DFT results

Task: estimate the DFT (PBEsol) result for the (010) surface of TaNbP2 in Pmm2 (11.6 Å film).
Answer: density of states within about 0.2 eV of the Fermi level 0.459 states/eV per atom

Q: What does DFT-LDA give for a (311) film of Pd (about 10 Å thick, with Co for the outermost Pd)?
A: The density of states within about 0.2 eV of the Fermi level is 1.619 states/eV per atom, the spin polarisation near the Fermi level is -57.18 % and the largest spin moment on one atom is 2.071 μB.

Task: estimate the DFT (PBEsol) result for the (100) surface of CoCu2 in C2/m (18.4 Å film).
Answer: density of states within about 0.2 eV of the Fermi level 0.985 states/eV per atom, spin polarisation near the Fermi level -62.20 % and largest spin moment on one atom 1.574 μB

Task: estimate the DFT (PBE) result for a sheet of monoclinic ordered Hf0.5Ti0.5SeTe in P2/m (1 layer thick) (remark: doubtful: the k-mesh, or the interpolation on it, may be too coarse).
Answer: density of states within about 0.2 eV of the Fermi level 0.250 states/eV per atom

Task: estimate the DFT (PBEsol) result for the (100) surface of TiTaSiGe in Pmmn (3.6 Å film).
Answer: density of states within about 0.2 eV of the Fermi level 0.776 states/eV per atom

Q: What does rev-vdW-DF2 give for TiOBr in Pmmn?
A: The density of states within about 0.2 eV of the Fermi level is 0.546 states/eV per atom.

Q: What does r2SCAN meta-GGA give for the (110) surface of VCo2Al in Fm-3m (6.0 Å film) (remark: doubtful)?
A: The density of states within about 0.2 eV of the Fermi level is 0.614 states/eV per atom, the spin polarisation near the Fermi level is -26.68 % and the largest spin moment on one atom is 1.063 μB.

Q: What does DFT (PBE) give for a (101)-oriented tetragonal manganese disilicide surface in I4/mcm (film 9.0 angstroms in thickness) (remark: doubtful)?
A: The density of states within about 0.2 eV of the Fermi level is 0.788 states/eV per atom.

Task: estimate the DFT (PBEsol) result for a (11-20)-oriented rhombohedral Ru2N surface in R-3m (film 4.1 angstroms in thickness).
Answer: density of states within about 0.2 eV of the Fermi level 1.078 states/eV per atom

Q: What does DFT (PBE) give for L12 FePd3?
A: The density of states within about 0.2 eV of the Fermi level is 0.915 states/eV per atom, the mean Fermi velocity is 2.941 10⁵ m/s, the spin polarisation near the Fermi level is -50.33 % and the largest spin moment on one atom is 3.292 μB.
Experiment gives it an ordered moment of 2.86 μB (for Fe, ordered alloy, neutron diffraction).

Task: estimate the r2SCAN meta-GGA result for a (001) film of VB (about 9 Å thick, with W for the outermost V).
Answer: density of states within about 0.2 eV of the Fermi level 0.522 states/eV per atom

Task: estimate the PW91 result for the (100) surface of In6Al in C2/m (17.5 Å film).
Answer: density of states within about 0.2 eV of the Fermi level 0.493 states/eV per atom

Q: What does DFT (PBE) give for a (110)-oriented tetragonal TiTaRu2 surface in P4/mmm (film 6.5 angstroms in thickness) (remark: doubtful)?
A: The density of states within about 0.2 eV of the Fermi level is 0.750 states/eV per atom.

Q: What does DFT (PBEsol) give for a (110)-oriented cubic BeOs2Si surface in Fm-3m (film 4.1 angstroms in thickness)?
A: The density of states within about 0.2 eV of the Fermi level is 1.161 states/eV per atom.

Q: What does DFT (PBE) give for rhombohedral MgRuN2 in R3m (remark: doubtful)?
A: The density of states within about 0.2 eV of the Fermi level is 0.540 states/eV per atom.

Q: What does DFT (PBEsol) give for a (001)-oriented TiSi2-type titanium digermanide surface (film 13.1 angstroms in thickness)?
A: The density of states within about 0.2 eV of the Fermi level is 0.703 states/eV per atom.

Task: estimate the DFT (PBEsol) result for a (10-10)-oriented Fe2P-type Pt2Ge surface (film 5.9 angstroms in thickness).
Answer: density of states within about 0.2 eV of the Fermi level 0.436 states/eV per atom

Q: What does DFT-LDA give for a sheet of monoclinic TiSnS4 in C2/m (2-layer) (remark: doubtful)?
A: The density of states within about 0.2 eV of the Fermi level is 0.189 states/eV per atom.

Q: What does DFT (PBEsol) give for a (110)-oriented cubic hafnium surface in Fm-3m (film 14.0 angstroms in thickness)?
A: The density of states within about 0.2 eV of the Fermi level is 1.382 states/eV per atom.

Q: What does rSCAN give for CuAl4 in Immm?
A: The density of states within about 0.2 eV of the Fermi level is 0.379 states/eV per atom.

Q: What does DFT (PBEsol) give for a (0001)-oriented hexagonal close-packed nickel surface (film 12.1 angstroms in thickness)?
A: The density of states within about 0.2 eV of the Fermi level is 1.977 states/eV per atom, the spin polarisation near the Fermi level is -83.18 % and the largest spin moment on one atom is 0.718 μB.

Task: estimate the DFT (PBEsol) result for a (10-10) film of tungsten mononitride (≈8-Å-thick layer).
Answer: density of states within about 0.2 eV of the Fermi level 0.515 states/eV per atom

Q: What does r2SCAN meta-GGA give for the (0001) surface of Pt2Si3 in P63/mmc (18.1 Å film)?
A: The density of states within about 0.2 eV of the Fermi level is 0.277 states/eV per atom.

Q: What does DFT-LDA give for a (010)-oriented orthorhombic CrVP2 surface in Imm2 (film 7.9 angstroms in thickness) (remark: doubtful)?
A: The density of states within about 0.2 eV of the Fermi level is 0.945 states/eV per atom.